crystal; space group; system; theory; remark; enthalpy relative to the NiAs type structure [meV/atom]
CaTe; No. 194; at 1.5 GPa, started as wurtzite; WC; doubtful: it includes the strain energy of another functional's geometry; 202.6